According to HISS, the MnKSbI6(11-20) surface (P312, No. 149) (d_slab = 15.1 Å) has an ionisation energy of 7.0 eV. At the LDA level, the (11-20) surface of MgCd2Hg2Te5 (R3m) (9.2 Å film) shows an ionisation energy of 5.3 eV. According to r²SCAN+D3(BJ), a sheet of Sb2SSe2 (R-3m) (2 layers) has an ionisation energy of 5.3 eV. At the HSE06 level, the ZnSrAsF(100) surface (P4/nmm, No. 129) (d_slab = 8.1 Å) shows an ionisation energy of 4.0 eV. At the N12 level, the (101) surface of BaAl2Te4 (P4/nbm) (5.2 Å film) shows an ionisation energy of 4.8 eV. According to r²SCAN+rVV10, a two-dimensional structure of PtTeCl2 (P-1, No. 2) (4-layer) has an ionisation energy of 7.0 eV. According to r2SCAN, the (100) surface of Cu2GeS3 (Imm2) (5.6 Å film) has an ionisation energy of 5.2 eV. According to HSE06, a two-dimensional structure of TlMoOI4 (C2, No. 5) (2-layer) (remark: not the ground state) has an ionisation energy of 6.1 eV. According to r2SCAN, a slab cut parallel to the (100) plane of K2NaNbSe4 (potassium sodium niobium selenide) (thickness: approx. 12 Å, indexing: ordered cell) has an ionisation energy of 5.9 eV. At the PBEsol level, a (100)-oriented surface of Sn2Si5 (tin silicide) (C2/m, No. 12) (film thickness: 16.4 Å, termination: H) shows an ionisation energy of 4.4 eV. According to LDA, the (010) surface of Pb3CdSeTe3 (Cm) (8.8 Å film) has an ionisation energy of 5.0 eV. At the SCAN+rVV10 level, a (001)-oriented surface of K2HgCl4 (potassium mercury chloride) (C2/m, No. 12) (d_slab = 20.6 Å) shows an ionisation energy of 6.2 eV. At the MS-B86bl level, the Sn2OFBr(110) surface (Cmme, No. 67) (d_slab = 10.3 Å) shows an ionisation energy of 5.2 eV. At the TASK level, the (110) surface of Cd2SeTe (I-42d) (8.9 Å film) shows an ionisation energy of 5.8 eV. At the r²SCAN+D4 level, the (010) surface of Al2NP (Cm) (8.7 Å film) shows an ionisation energy of 5.5 eV. According to optPBE-vdW, a sheet of PbZnTe2 (remark: doubtful) has an ionisation energy of 5.7 eV. At the PBEsol level, the (110) surface of Cs2NaFeCl6 double perovskite (Fm-3m) (14.5 Å film) shows an ionisation energy of 6.0 eV. According to HSE03, the chalcopyrite In0.5Ga0.5Sb(110) surface (d_slab = 6.7 Å) has an ionisation energy of 4.9 eV. At the HSE12+SOC level, the Ge5S2Se2Te(11-20) surface (R3m, No. 160) (d_slab = 3.9 Å) shows an ionisation energy of 5.4 eV. At the HSE06@PBE level, the (10-10) surface of Al2GaB3N6 (P31m) (4.3 Å film) shows an ionisation energy of 5.9 eV. At the HSE06 level, a (110)-oriented surface of Sr3PbTe4 (strontium lead telluride) (P4/mmm, No. 123) (d_slab = 16.4 Å) shows an ionisation energy of 4.9 eV. At the r2SCAN level, a two-dimensional structure of LiCrBr4 (lithium chromium bromide) (P2/m, No. 10) (3-layer) shows an ionisation energy of 6.7 eV. According to SOGGA, the ordered Hg0.8Zn0.2S(100) surface (I-4m2, No. 119) (d_slab = 8.1 Å) has an ionisation energy of 5.5 eV. At the N12-SX level, a (100)-oriented surface of CsAgCdTe2 (cesium silver cadmium telluride) (I-4m2, No. 119) (d_slab = 9.1 Å) shows an ionisation energy of 4.4 eV. At the HSE06 level, the (110) surface of PdCrO4 (I41md) (6.7 Å film) shows an ionisation energy of 7.8 eV. At the N12-SX level, the Zn2Ag2TeO6(010) surface (C2/m, No. 12) (d_slab = 9.2 Å) shows an ionisation energy of 5.7 eV. According to r2SCAN, a two-dimensional structure of SiS (Cmc2_1, No. 36) (4-layer) (remark: doubtful: the cells may differ in a second way, such as a distortion that only some of them made, so their differences needn't come from the stated change) has an ionisation energy of 5.0 eV. At the PBEsol level, a (010)-oriented surface of YBiO4 (yttrium bismuth oxide) (C2/c, No. 15) (d_slab = 11.0 Å) shows an ionisation energy of 7.0 eV. According to HSE12s, the (110) surface of CdSn4Te5 (I4) (13.9 Å film) (remark: doubtful: this k-mesh is coarse for a metal) has an ionisation energy of 4.5 eV. According to rVV10, a two-dimensional structure of Hf2Zr2SnS10 (hafnium zirconium tin sulfide) (C2/m, No. 12) (1 monolayer) has an ionisation energy of 6.6 eV. At the HSE06+D3(BJ) level, a sheet of HfPt2Se3Te3 (Cm) (2 layers) (remark: doubtful: this k-mesh is coarse for a metal) shows an ionisation energy of 5.0 eV. At the HSE06 level, the (0001) surface of Lu2O3 (R-3c) (7.4 Å film) shows an ionisation energy of 4.7 eV.